At the PBE level, a slab model of the (10-10) surface of Ni (about 9 Å thick, with Pt for the outermost Ni) shows a net moment of 0.57 μB/atom. According to LDA, VTi3O8 (C222) has a net moment of 0.07 μB/atom.